First-principles data

Within r2SCAN and HSE06, Cu2Ge3O8 (space group C2/m) is found to have a highest longitudinal-optic (LO) polar mode frequency of 749 cm^-1.

Within r2SCAN+rVV10, PdSnSe3 (space group C2/m) (300 K) is found to have a κL of 5.3 W/(m K), a κL (isotopically pure) of 5.6 W/(m K), a κph with boundary scattering for 100 nm grains of 3.9 W/(m K), a phononic thermal diffusivity of 3.6 mm²/s, a CV of 1.49 MJ/(m³ K) and an anharmonic phonon line width in % of frequency (heat-capacity-weighted average) of 0.98.

Within r2SCAN, ZnGaAlO4 (space group Imma) is found to have an average linear CTE at 100 K of 1.5 ×10⁻⁶ K⁻¹, an average linear CTE at 200 K of 4.4 ×10⁻⁶ K⁻¹, an average linear CTE at 300 K of 6.3 ×10⁻⁶ K⁻¹, an average linear CTE at 400 K of 7.2 ×10⁻⁶ K⁻¹, an average linear CTE at 500 K of 7.8 ×10⁻⁶ K⁻¹ and an average linear CTE at 700 K of 8.3 ×10⁻⁶ K⁻¹.

Within r2SCAN+rVV10, CsSH (space group I4/m) is found to have a root-mean-square displacement of cesium along the c axis at 298 K of 0.155 Å, a u_rms of Cs perpendicular to c at 298 K of 0.155 Å, a root-mean-square displacement of hydrogen along the c axis at 298 K of 0.222 Å, a u_rms of H perpendicular to c at 298 K of 0.207 Å, a root-mean-square displacement of sulfur along the c axis at 298 K of 0.150 Å and a u_rms of S perpendicular to c at 298 K of 0.154 Å.